## tetragonal MgYPd2 in P4/mmm, #123
PBEsol results
elastic stiffness constant C13: 84.85 GPa
elastic stiffness constant C33: 147.3 GPa
elastic stiffness constant C44: 39.16 GPa
direction-averaged ωp: 5.652 eV
ab-plane unscreened plasma frequency: 5.423 eV
ħω_p,c: 6.084 eV